Simulation summary

Compound; Space group; Functional; Result
Tl2FeIrO6; R-3, no. 148; r2SCAN+U; abs(m_spin) on Fe (SOC) 3.96 Bohr magnetons
MgRhOsO6; P4_2nm, no. 102; DFT (r2SCAN); abs(m_spin) on Os (SOC) 0.36 Bohr magnetons
Ta4FeP; P4/mcc; DFT (r2SCAN); abs(m_spin) on Fe (SOC) 1.36 Bohr magnetons
Ni2MnTe3; C2/m, no. 12; DFT (r2SCAN); "abs(m_spin) on Ni (SOC) 0.46 Bohr magnetons; abs(m_spin) on Mn (SOC) 3.91 Bohr magnetons; total m_s (with SOC) 2.57 μB per formula unit"
Sr2NiSbO6; C2/m, no. 12; r2SCAN+U; "abs(m_spin) on Ni (SOC) 1.20 Bohr magnetons; total m_s (with SOC) 1.00 μB per formula unit"
Mn2TaO5; Cmcm, no. 63; r2SCAN+U; "abs(m_spin) on Mn (SOC) 3.78 Bohr magnetons; total m_s (with SOC) 9.00 μB per formula unit"
CaInNpCl6; P-31c, no. 163; r2SCAN+U; "abs(m_spin) on Np (SOC) 3.57 Bohr magnetons; total m_s (with SOC) 3.88 μB per formula unit"
K2LaNpS4; P2/m, no. 10; r2SCAN+rVV10; abs(m_spin) on Np (SOC) 3.51 Bohr magnetons
WFe4Al5; P4/mmm, no. 123; DFT (r2SCAN); abs(m_spin) on Fe (SOC) 2.42 Bohr magnetons
VCu2Au8; C2/m, no. 12; DFT (r2SCAN); abs(m_spin) on V (SOC) 2.25 Bohr magnetons
RbMnCmWO6; P2_1, no. 4; r2SCAN+U; "abs(m_spin) on Mn (SOC) 4.06 Bohr magnetons; Cm-site μ_spin magnitude (incl. SO coupling) 6.21 Bohr magnetons; total m_s (with SOC) 1.84 μB per formula unit"
CaBiCrO5; P21/c; r2SCAN+U; "abs(m_spin) on Cr (SOC) 0.78 Bohr magnetons; total m_s (with SOC) 1.00 μB per formula unit"
NaSnMoF6; P-31c, no. 163; r2SCAN+U; "abs(m_spin) on Mo (SOC) 1.76 Bohr magnetons; total m_s (with SOC) 3.00 μB per formula unit"
AgBiNpS4; Imma, no. 74; r2SCAN+rVV10; abs(m_spin) on Np (SOC) 2.79 Bohr magnetons
Cr3Sb(PO4)4; Pm; r2SCAN+U; "abs(m_spin) on Cr (SOC) 2.42 Bohr magnetons; total m_s (with SOC) 9.00 μB per formula unit"
Cs2Ce2US6; C2/m, no. 12; r2SCAN+rVV10; "abs(m_spin) on Ce (SOC) 0.98 Bohr magnetons; abs(m_spin) on U (SOC) 1.78 Bohr magnetons; total m_s (with SOC) 3.87 μB per formula unit"
Fe2Pd5Pt; Pbam, no. 55; DFT (r2SCAN); "abs(m_spin) on Fe (SOC) 3.56 Bohr magnetons; abs(m_spin) on Pd (SOC) 0.36 Bohr magnetons; abs(m_spin) on Pt (SOC) 0.44 Bohr magnetons; total m_s (with SOC) 9.05 μB per formula unit"
AmHg2Cd; Fm-3m, no. 225; DFT (r2SCAN); abs(m_spin) on Am (SOC) 6.30 Bohr magnetons
Ti2W2Mn; I4/mmm, no. 139; DFT (r2SCAN); "abs(m_spin) on Ti (SOC) 0.48 Bohr magnetons; abs(m_spin) on Mn (SOC) 3.04 Bohr magnetons; total m_s (with SOC) 1.81 μB per formula unit"
ordered ScMg0.5Hg0.5; Fm-3m, no. 225; DFT (r2SCAN); abs(m_spin) on Sc (SOC) 0.20 Bohr magnetons
TlNpVO6; C2, no. 5; DFT (r2SCAN); "abs(m_spin) on Np (SOC) 0.74 Bohr magnetons; total m_s (with SOC) 0.93 μB per formula unit"
Sr2PtAmO6; P2_1/c, no. 14; DFT (r2SCAN); "abs(m_spin) on Am (SOC) 4.34 Bohr magnetons; total m_s (with SOC) 4.85 μB per formula unit"
LaPu2F11; Ibam, no. 72; r2SCAN+U; abs(m_spin) on Pu (SOC) 3.37 Bohr magnetons
MnCrTe4; P2/m, no. 10; r2SCAN+rVV10; "abs(m_spin) on Mn (SOC) 3.59 Bohr magnetons; abs(m_spin) on Cr (SOC) 3.09 Bohr magnetons; abs(m_spin) on Te (SOC) 0.17 Bohr magnetons"